Simulation summary

compound; symmetry; functional; bulk modulus [GPa]
AgRbS3; C2/c, monoclinic; PET-OMat-S+D3(BJ) (machine-learned potential); 20
La2Rh3Ge; P63/mmc; MACE-MPA-0 (machine-learned potential); 118
CoCu2Ti; Fmmm, orthorhombic; GGA-PBEsol; 188
Co5IrSc6; Cmmm, orthorhombic; SevenNet-0 (machine-learned potential); 149
Ti4PdZn; P4/mmm; r²SCAN; 135
AuNi2Zn; P4/mmm, tetragonal; SevenNet-l3i5 (machine-learned potential); 143
Al4NiRh; P4/mmm, tetragonal; MACE-MPA-0 (machine-learned potential); 105
Ti2STe3; Pm; rVV10; 31